Q: What does DFT (PBEsol) give for the (100) surface of In5P3Bi2 (space group I-4m2) (8.8 Å film)?
A: The electron affinity (EA) is 4.2 eV.

Q: What does revPBE give for neutral interstitial carbon (C$_\text{i}$) in Hf$_{3}$ZrTi$_{2}$N$_{6}$ (space group P2/m) (relative to the pure elements, supercell of 24 atoms) (remark: doubtful: it includes the strain energy of another functional's geometry)?
A: The E$_{f}$ is 4.6 eV.

Q: What does optB88-vdW give for HfNF (space group Pmn21)?
A: The average volume per atom is 13 A^3/atom.

Q: What does DFT (PBEsol) give for BaPbZr$_{2}$O$_{6}$ (space group P4/mmm)?
A: The average volume per atom is 14 A^3/atom.